Computed values

At the DFT-HSE06 level, Al on Si's site next to P on Si's site in HfSiO4 [I41/amd] (charge -1, spin 1/2, about C1 symmetry, nucleus: Hf with 8 O at 2.10 to 2.27 Å, 3.49 Å from the atom with the most spin) (remark: this charge is never the stable one; the isotropic part lacks core polarization) shows an isotropic component of the ¹⁷⁷Hf hyperfine tensor of -6.79 MHz and an axial part (A∥ − A_iso)/2 of the ¹⁷⁷Hf hyperfine tensor of 0.34 MHz.

According to ωB97M-V/SMD//B3LYP-D4 with 12 explicit outer waters, [Fe(C6H5O7)(OH)(H2O)2]²⁻ in aqueous solution (octahedral, quintet, ligand bound by 1 alcohol OH and 2 carboxyl O, protonated at coordinated alcohol O; ligand, in any protonation state: citrate) has a total IAO charge on the outer water molecules of -0.67 e.

At the rev-vdW-DF2 level, the reaction Co(tmeda)Cl2* → Co(tmeda)Cl* + Cl* on Co/Si-terminated CoSi(100) precovered with 10.2 H per nm² (1.56 nm² cell, tmeda: tetramethylethylenediamine) shows a Co–Cl distance in the transition state, breaking bond of 3.03 angstrom, an imaginary frequency of the transition state (magnitude, rigid slab) of 67 cm^-1, a net Bader charge of the adsorbate at the transition state of -0.34 e and a zero-point energy correction to the forward activation energy of -0.04 eV.

According to PBEsol on r2SCAN+rVV10 geometries, a free-standing (101) slab of tetragonal (P42/nmc) ZrO2 with 6 cation layers (indexed on a 3.6 × 3.6 × 5.2 Å cell, with 2 H2O taken up on each face, doped with 2 N for O and 1 O vacancy per 45 Å² cell, dopants in the outermost cation layer) (remark: not checked against measurements; sensitive to the arrangement of H) has a change in the vacuum level difference across the slab relative to the undoped slab (surface closer to the dopants minus surface farther away) of -0.27 eV.

At the DFT-HSE06 level, the Ni_{Ti} defect in rutile (titanium dioxide) (charge +2, spin 1, about Cs symmetry, nucleus: O with 1 Ni at 1.85 Å and 2 Ti at 1.95 to 1.98 Å, 2.79 Å from the atom with the most spin, mean of 2 alike) (remark: a lower, rearranged state exists; the ground state is unsure) shows a PAW-sphere p spin population of the atom of -0.013 electrons.

At the DFT-r2SCAN level, the Si_{In}-C_{P} complex in cubic indium phosphide [F-43m] (charge 0, C3v symmetry, local vibrational mode: the 5th highest of 6 found about its light atoms, in a phonon gap) (remark: further local modes may be missing) shows a mode kinetic energy fraction on In at 2.31 Å from the defect C atom (2nd highest value among 3 such neighbors) of 0.03, a fractional contribution to the mode's kinetic energy from the 3rd largest contributor of 3 indium atoms 2.31 Å from the defect's carbon of 0.03 and an angle of the mode eigenvector to a ⟨111⟩ axis at the defect's silicon atom of 5 degrees.

According to DFT-PBEsol, diffusion of the pair of substitutional P and a vacancy on Al sites along the coincidence interface of Al3Sc(111) with Ta-terminated WC-type TaN(0001) (lattices matched 1:4 by surface cells, in-plane rotation 0°, TaN lattice strained to fit by -1.6% and -1.6%) (remark: the same calculation in r2SCAN missed its lab check; an idealized interface) has a migration energy along [10-1] of 1.14 eV, a migration energy along [-12-1] of 1.14 eV, a minimum migration barrier over directions, relative to the bulk value of 0.00 eV and a migration barrier in the easiest direction minus the bulk's, plus the segregation energy of -0.13 eV.

At the HSE06 ΔSCF on r2SCAN geometries level, the Lu_{Hf} defect in monoclinic hafnium oxide [P2_1/c] (charge -1, atom: Hf with 7 O at 2.03 to 2.25 Å, 3.3 Å from the defect) (remark: such values missed their lab check, which had only other elements; the frozen core may make Hf's shifts 10 to 20% too large) shows a binding-energy shift of the Hf 4f photoemission peak from its position in the defect-free material of -0.31 eV.